DFT results

HSEsol predicts that W₂Re (space group Cmmm) has a calculated band gap of 0.00 eV.

HSE06 predicts that PdAu₂Zn₂ (space group R3̄m) (at 3 GPa) has an atomic volume of 15.3 Å3/atom.